{"compound": "cubic diamond (C)", "system": "manganese substitutional, charge +1, spin 1, about C3v symmetry, nucleus: C with 4 C at 1.54 Å, 3.56 Å from the atom with the most spin, mean of 6 alike", "method": "PBEsol on HSE06 geometries", "isotropic ¹³C hyperfine coupling a [MHz]": 0.13, "axial ¹³C hyperfine coupling b (A∥ = a + 2b) [MHz]": 0.48, "net spin on the atom (in its Voronoi cell) [electrons]": 0.000}
{"compound": "4H-SiC", "space_group": "P63mc", "system": "O on C's site next to S on C's site, 4H polytype, charge +1, spin 1/2, on the hexagonal site of C and the hexagonal site of C, about C1 symmetry, nucleus: C with 4 Si at 1.88 to 1.89 Å, 4.73 Å from the atom with the most spin", "method": "r2SCAN on HSE06 geometries", "remark": "probably depends on the cell's size; sensitive to the k-mesh; rough, as it's sensitive to the k-mesh; in a test radical the isotropic part was over 25% off the all-electron value", "isotropic ¹³C hyperfine coupling a [MHz]": 35.7, "axial ¹³C hyperfine coupling b (A∥ = a + 2b) [MHz]": 0.31}